Simulation summary

compound & space group & expt. & method & shear modulus [GPa] & Young's modulus [GPa] \\
\hline
Ni$_4$GeSi$_3$ & P2$_1$/m, no. 11 & - & r²SCAN & 84 & 218 \\
MgCoAs$_2$O$_7$ & P2$_1$/c, no. 14 & - & r2SCAN+U & 49 & 127 \\
La$_2$Ni$_3$Ge & P-6m2, no. 187 & - & r²SCAN & 30 & 80 \\
B11 ZrAg & - & - & r²SCAN & 51 & 133 \\
Mo3I8 & P-3m1 & - & r2SCAN+rVV10 & 13 & 32 \\
ZnGaAsS & R3m, no. 160 & - & r²SCAN & 42 & 105 \\
BaSrV4N8 & P-31m & - & r²SCAN & 47 & 122 \\
SrHfO3 & R-3 & SrHfO3 (orthorhombic perovskite, Pnma): shear modulus 87.9 GPa (ceramic, 298 K, 91% dense, ultrasonic pulse-echo); SrHfO3 (perovskite, Pnma): Young's modulus 220 GPa (polycrystal, 91% dense) & r²SCAN & 54 & 143 \\
Fe$_2$Co$_3$Ga & P-3m1, no. 164 & - & GGA-PBEsol & 103 & 266 \\
Zr$_8$C$_3$N$_4$ & I4/mmm, no. 139 & - & r²SCAN & 157 & 382 \\
Pd$_{13}$Te$_2$ & P-1, no. 2 & - & r²SCAN & 30 & 84 \\
Sc$_7$ZrW$_{12}$O$_{48}$ & P1, no. 1 & - & r²SCAN & 24 & 60 \\
Mn3CoB4 & Pm & - & r²SCAN & 176 & 430 \\
Ba$_4$Zn$_3$Al & Pmm2, no. 25 & - & r²SCAN & 11 & 28 \\
La$_3$Pt$_4$Zn$_7$ & C2/m, no. 12 & - & r²SCAN & 24 & 67 \\
CaPtAl$_6$ & P4/mmm, no. 123 & - & r²SCAN & 41 & 107 \\